Calculated properties

PySCF (PBE0-D3) predicts that AsH<sub>3</sub> bound to a Ge homodimer on the (100) face of germanium at an applied strain of −1% has an E<sub>bind</sub> (molecular adsorption) of 0.785 eV, an activation energy for hydrogen transfer of 0.433 eV, a binding energy of the dissociated molecule of 2.39 eV and an energy gain upon dissociation of 1.60 eV.
PySCF (PBE-D3) gives strained Si(100) (ε = +2%) with SiH<sub>3</sub>AsH<sub>2</sub> adsorbed at a Si–Ge surface dimer an E<sub>bind</sub> (molecular adsorption) of 0.943 eV, an activation energy for hydrogen transfer of 0.345 eV, a binding energy of the dissociated molecule of 2.41 eV and an energy gain upon dissociation of 1.47 eV.
CCSD(T) embedded in MP2 predicts that CH<sub>3</sub>SH at a Ge dimer site on −2%-strained Si(100) has an E<sub>bind</sub> (molecular adsorption) of 0.887 eV, an activation energy for hydrogen transfer of 0.317 eV, a binding energy of the dissociated molecule of 2.39 eV and an energy gain upon dissociation of 1.50 eV.
PySCF (PBE0-D3) predicts that strained Si(100) (ε = +1%) with (CH<sub>3</sub>)(SiH<sub>3</sub>)NH adsorbed at a Si–Ge surface dimer has an E<sub>bind</sub> (molecular adsorption) of 1.53 eV, an activation energy for hydrogen transfer of 0.723 eV, a binding energy of the dissociated molecule of 2.56 eV and an energy gain upon dissociation of 1.03 eV.
CCSD(T) embedded in MP2 gives SiH<sub>3</sub>OH at a Ge dimer site on −1%-strained Si(100) an E<sub>bind</sub> (molecular adsorption) of 0.611 eV, an activation energy for hydrogen transfer of 0.486 eV, a binding energy of the dissociated molecule of 2.18 eV and an energy gain upon dissociation of 1.57 eV.
CCSD(T) embedded in MP2 predicts that (CH3)2AsH on a Si–Ge dimer of Si(100) at −2% strain has an E<sub>bind</sub> (molecular adsorption) of 1.40 eV, an activation energy for hydrogen transfer of 0.740 eV, a binding energy of the dissociated molecule of 2.61 eV and an energy gain upon dissociation of 1.21 eV.
Serenity (CCSD(T)-in-PBE projector embedding) predicts that NH<sub>3</sub> at a Si–Ge heterodimer on Si(100) has an E<sub>bind</sub> (molecular adsorption) of 1.38 eV, an activation energy for hydrogen transfer of 0.843 eV, a binding energy of the dissociated molecule of 2.56 eV and an energy gain upon dissociation of 1.18 eV.